{"compound": "ordered InTe₀.₂₅Se₀.₂₅S₀.₅", "space_group": "P3m1, no. 156", "method": "PBE+D3", "formation energy from the elements [eV/atom]": -0.5}
{"compound": "beryllium chloride", "space_group": "P3̄m1, no. 164", "method": "r2SCAN+rVV10", "calculated Eg^dir [eV]": 6.913}
{"compound": "ordered Ge₀.₅Si₀.₅O₂", "space_group": "I4̄, no. 82", "system": "-1.2% equibiaxial strain in (110)", "method": "r2SCAN", "electron effective mass [m0]": 0.53}
{"compound": "Al4 Cu1 Rh1", "space_group": "I422, no. 97", "system": "uniaxial [001] strain of +2.4%", "method": "PBEsol", "V/N [A^3/atom]": 15}
{"compound": "cubic perovskite cadmium titanium oxide", "method": "PBEsol", "calculated E_gap [eV]": 0.0, "experiment": "CdTiO3 (phase not stated): band gap = 2.8 eV"}
{"compound": "ordered Ta₀.₅Nb₀.₅VO₅", "space_group": "Pm, no. 6", "system": "+2.4% equibiaxial strain in (100)", "method": "r2SCAN", "calculated E_gap [eV]": 1.9}
{"compound": "Co1 Fe1 Ni1 Pd1", "space_group": "P4mm, no. 99", "method": "LDA", "DOS within ~0.2 eV of EF [states/eV per atom]": 1.051, "spin polarization near the Fermi level [%]": -65.27, "maximum local spin moment [Bohr magnetons]": 2.677}
{"compound": "Al1 Ga1 O3", "space_group": "Cm, no. 8", "system": "P = 1.5 GPa", "method": "PBEsol", "V/N [A^3/atom]": 10}